Computed values

With RPBE on rescaled r2SCAN geometries, we obtain for an unsupported 0.66-nm-thick nanosheet with (100) faces, made of CoSi in P2₁3 (12 atomic layers, Co/Si termination on both surfaces, each cut 0.87 Å above the next Co/Si layer, ordered Cl adlayer on the top surface at 5.2 atoms/nm², T = 300 K, transport along the higher-conductance in-plane <100> direction) (remark: not checked against measurements; a lower magnetic state may have been missed; functionals differ widely on its moments) a ballistic conductance per unit width G/W of 2.25 G₀/nm, a Sharvin conductance per unit cross section G_Sh/A of 0.261 ×10¹⁵ S/m², a ballistic conductance per unit area normalised by its bulk value of 3.47, a conductivity ratio σ/σ_bulk assuming equal, constant relaxation times of 2.61 and a relative contribution of the majority spin channel to the total ballistic conductance of 77 %.
With RPBE on rescaled r2SCAN geometries, we obtain for an unsupported 0.73-nm-thick nanosheet with (110) faces, made of Ta₂Si in I4/mcm (atomic layers: 7, termination: Ta on Si (both faces), unrelaxed first interlayer spacing: 0.75 Å, temperature: 300 K, current direction: [11̄1̄]) (remark: not checked against measurements) a ballistic conductance per unit width G/W of 5.38 G₀/nm, a Sharvin conductance per unit cross section G_Sh/A of 0.568 ×10¹⁵ S/m², a ballistic conductance per unit area normalised by its bulk value of 1.28 and a conductivity ratio σ/σ_bulk assuming equal, constant relaxation times of 1.34.
With DFT (r2SCAN), we obtain for an unsupported 0.69-nm-thick nanosheet with (111) faces, made of AuAl₂ in Fm3̄m (atomic layers: 6, termination: Al on Au (both faces), unrelaxed first interlayer spacing: 0.87 Å, temperature: 300 K, current direction: [101̄]) (remark: not checked against measurements) a ballistic conductance per unit width at E − E_F = -0.2 eV of 6.77 G₀/nm, a ballistic conductance per unit width at E − E_F = -0.1 eV of 6.23 G₀/nm, a ballistic conductance per unit width at E − E_F = +0.1 eV of 7.80 G₀/nm and a ballistic conductance per unit width at E − E_F = +0.2 eV of 6.83 G₀/nm.
With RPBE on rescaled r2SCAN geometries, we obtain for an unsupported 0.85-nm-thick nanosheet with (110) faces, made of OsAl in Pm3̄m (number of atomic layers: 4, T: 300 K, transport axis: [001]) (remark: not checked against measurements) a ballistic conductance per unit width at E − E_F = -0.2 eV of 12.1 G₀/nm, a ballistic conductance per unit width at E − E_F = -0.1 eV of 11.8 G₀/nm, a ballistic conductance per unit width at E − E_F = +0.1 eV of 12.8 G₀/nm and a ballistic conductance per unit width at E − E_F = +0.2 eV of 12.4 G₀/nm.
With DFT (r2SCAN), we obtain for an unsupported 1.16-nm-thick nanosheet with (010) faces, made of Cu₃Al in Pmmn ([001] transport at 300 K, Al/Cu-terminated on both sides, 9 atomic layers, axes chosen so that a is shorter than b) (remark: not checked against measurements) a ballistic conductance per unit width G/W of 12.6 G₀/nm, a Sharvin conductance per unit cross section G_Sh/A of 0.844 ×10¹⁵ S/m², a ballistic conductance per unit area normalised by its bulk value of 0.894 and a conductivity ratio σ/σ_bulk assuming equal, constant relaxation times of 0.889.
Calculations on a free-standing 1.32 nm thick (101) film of Pt2Si in I4/mmm (12 atomic layers, both faces Pt-terminated and cut 0.82 Å above the next Si layer, 300 K, current along [1-1-1]) with RPBE on rescaled r2SCAN geometries (remark: not checked against measurements) yield a ballistic conductance per unit width G/W of 7.66 G₀/nm, a Sharvin conductance per unit cross section G_Sh/A of 0.446 ×10¹⁵ S/m², a ballistic conductance per unit area normalised by its bulk value of 0.568 and a conductivity ratio σ/σ_bulk assuming equal, constant relaxation times of 0.391.
With PBEsol on rescaled r2SCAN geometries, we obtain for an unsupported 1.13-nm-thick nanosheet with (100) faces, made of HfN in Fm3̄m (number of atomic layers: 5, T: 300 K, transport axis: [011]) (remark: not checked against measurements) a ballistic conductance per unit width at E − E_F = -0.2 eV of 14.3 G₀/nm, a ballistic conductance per unit width at E − E_F = -0.1 eV of 14.6 G₀/nm, a ballistic conductance per unit width at E − E_F = +0.1 eV of 14.2 G₀/nm and a ballistic conductance per unit width at E − E_F = +0.2 eV of 14.5 G₀/nm.
Calculations on an unsupported 2.31-nm-thick nanosheet with (111) faces, made of TiAl in P4/mmm (10 atomic monolayers, 300 K, J ∥ [112̄], 4-atom cell indexing) with PBEsol on rescaled r2SCAN geometries (remark: not checked against measurements; a lower magnetic state may have been missed; functionals differ widely on its moments) yield a ballistic conductance per unit width at E − E_F = -0.2 eV of 16.1 G₀/nm, a ballistic conductance per unit width at E − E_F = -0.1 eV of 15.5 G₀/nm, a ballistic conductance per unit width at E − E_F = +0.1 eV of 14.6 G₀/nm and a ballistic conductance per unit width at E − E_F = +0.2 eV of 15.2 G₀/nm.
With RPBE on rescaled r2SCAN geometries, we obtain for an unsupported 2.86-nm-thick nanosheet with (001) faces, made of Ru₂Al₃ in I4/mmm (atomic layers: 20, termination: Al on Ru (both faces), unrelaxed first interlayer spacing: 1.26 Å, temperature: 300 K, current direction: [010]) (remark: not checked against measurements) a ballistic conductance per unit width G/W of 17.7 G₀/nm, a Sharvin conductance per unit cross section G_Sh/A of 0.475 ×10¹⁵ S/m², a ballistic conductance per unit area normalised by its bulk value of 0.994 and a conductivity ratio σ/σ_bulk assuming equal, constant relaxation times of 1.01.
Calculations on an unsupported 1.11-nm-thick nanosheet with (0001) faces, made of MoP in P6̄m2 (7 atomic layers thick, Mo-terminated top and bottom, top side covered with 5.5 ordered Cl adatoms per nm², current in the [11̄00] direction at 300 K) with PBEsol on rescaled r2SCAN geometries (remark: not checked against measurements; the adsorbed atoms are so close that they probably repel and overlap) yield a ballistic conductance per unit width at E − E_F = -0.2 eV of 10.2 G₀/nm, a ballistic conductance per unit width at E − E_F = -0.1 eV of 10.6 G₀/nm, a ballistic conductance per unit width at E − E_F = +0.1 eV of 8.83 G₀/nm and a ballistic conductance per unit width at E − E_F = +0.2 eV of 8.52 G₀/nm.
With PBEsol on rescaled r2SCAN geometries, we obtain for an unsupported 1.24-nm-thick nanosheet with (010) faces, made of TiSi₂ in Fddd (18-atomic-layer slab, a shortest and c longest, Si termination on both sides, each cut 0.72 Å above the next Ti plane, ordered Cl overlayer adsorbed on the top side at a coverage of 4.9 atoms nm⁻², T = 300 K, I ∥ [100]) (remark: not checked against measurements) a ballistic conductance per unit width at E − E_F = -0.2 eV of 8.39 G₀/nm, a ballistic conductance per unit width at E − E_F = -0.1 eV of 7.99 G₀/nm, a ballistic conductance per unit width at E − E_F = +0.1 eV of 6.33 G₀/nm and a ballistic conductance per unit width at E − E_F = +0.2 eV of 6.20 G₀/nm.
Calculations on an unsupported 2.93-nm-thick nanosheet with (001) faces, made of TaAs in I4₁md (at 300 K, transport along the less conducting in-plane <100> axis, 20 atomic planes, top and bottom surfaces differ, upper one terminated by Ta) with DFT (r2SCAN) (remark: not checked against measurements; magnetic here, unlike the bulk, perhaps spuriously) yield a ballistic conductance per unit width G/W of 6.72 G₀/nm, a Sharvin conductance per unit cross section G_Sh/A of 0.178 ×10¹⁵ S/m², a ballistic conductance per unit area normalised by its bulk value of 4.35, a conductivity ratio σ/σ_bulk assuming equal, constant relaxation times of 3.03 and a relative contribution of the majority spin channel to the total ballistic conductance of 44 %.
Calculations on an unsupported 0.65-nm-thick nanosheet with (0001) faces, made of Os in P6₃/mmc (3 atomic layers thick, top surface covered by an ordered hydrogen overlayer at 7.7 atoms nm⁻², T = 300 K, current ∥ [112̄0]) with RPBE on rescaled r2SCAN geometries (remark: not checked against measurements) yield a ballistic conductance per unit width G/W of 10.2 G₀/nm, a Sharvin conductance per unit cross section G_Sh/A of 1.21 ×10¹⁵ S/m², a ballistic conductance per unit area normalised by its bulk value of 1.04, a conductivity ratio σ/σ_bulk assuming equal, constant relaxation times of 0.761 and a ballistic conductance ratio G/G_clean (same crystallographic direction) of 0.824.
With RPBE on rescaled PBEsol geometries, we obtain for an unsupported 1.84-nm-thick nanosheet with (112̄0) faces, made of Co in P6₃/mmc (number of atomic layers: 15, T: 300 K, transport axis: [11̄00]) (remark: not checked against measurements; a lower magnetic state may have been missed) a ballistic conductance per unit width G/W of 18.2 G₀/nm, a Sharvin conductance per unit cross section G_Sh/A of 0.749 ×10¹⁵ S/m², a ballistic conductance per unit area normalised by its bulk value of 0.723, a conductivity ratio σ/σ_bulk assuming equal, constant relaxation times of 0.737 and a relative contribution of the majority spin channel to the total ballistic conductance of 56 %.
Calculations on an unsupported 2.83-nm-thick nanosheet with (001) faces, made of Os₂Al₃ in I4/mmm (atomic layers: 20, termination: Al on Os (both faces), unrelaxed first interlayer spacing: 1.26 Å, temperature: 300 K, current direction: [110]) with PBEsol on rescaled r2SCAN geometries (remark: not checked against measurements) yield a ballistic conductance per unit width at E − E_F = -0.2 eV of 28.8 G₀/nm, a ballistic conductance per unit width at E − E_F = -0.1 eV of 23.2 G₀/nm, a ballistic conductance per unit width at E − E_F = +0.1 eV of 17.6 G₀/nm and a ballistic conductance per unit width at E − E_F = +0.2 eV of 15.5 G₀/nm.
With DFT (r2SCAN), we obtain for an unsupported 1.2-nm-thick nanosheet with (101̄0) faces, made of NbSi₂ in P6₂22 (17 atomic layers, symmetric Si termination, as-cut d_12 = 0.66 Å to the subsurface Si layer, T = 300 K, I ∥ [0001]) (remark: not checked against measurements) a ballistic conductance per unit width G/W of 5.00 G₀/nm, a Sharvin conductance per unit cross section G_Sh/A of 0.322 ×10¹⁵ S/m², a ballistic conductance per unit area normalised by its bulk value of 0.954 and a conductivity ratio σ/σ_bulk assuming equal, constant relaxation times of 0.385.